Crystal; System; Method; Remark; Result
a free-standing (100) film of 6 cation layers cut from polar orthorhombic (Pca21) Hf0.5Zr0.5O2; polar axis c, Hf and Zr in alternate planes, 1×2 cell, bare, doped with 1 La for Hf and 1 interstitial H per 51 Å² cell, dopants in the middle layers; LDA on r2SCAN+rVV10 geometries; "not checked against measurements; its sign can depend on which middle layer the dopants took"; ΔE_vac(doped) − ΔE_vac(undoped), both taken as the originally higher-E_vac face minus the originally lower one -0.18 eV
freestanding (001)-oriented HfO2 thin film 6 cation layers thick, cut from the ferroelectric orthorhombic Pca2_1 phase; c-axis polarization, 1×2 cell (52 Å²) containing 1 O vacancy and 2 Sc in place of Hf, the dopants in the outermost cation plane on the P+ side, with 2 OH⁻ adsorbed on P+ and 2 H⁺ on P−; r2SCAN on r2SCAN+rVV10 geometries; "not checked against measurements; sensitive to the arrangement of H"; doping-induced change in the vacuum level difference (positive polar surface minus negative polar surface) -0.06 eV
freestanding (001)-oriented Hf0.5Zr0.5O2 thin film 6 cation layers thick, cut from the ferroelectric orthorhombic Pca2_1 phase; polar axis c, Hf and Zr in alternate planes, 1×2 cell, with 2 × (OH⁻ added on the positive face and H⁺ added on the negative face), doped with 2 Gd for Hf and 1 O vacancy per 53 Å² cell, dopants in the outermost cation layer at the polarization's negative face; r2SCAN on r2SCAN+rVV10 geometries; "not checked against measurements; sensitive to the arrangement of H"; doping-induced change in the vacuum level difference (positive polar surface minus negative polar surface) -0.44 eV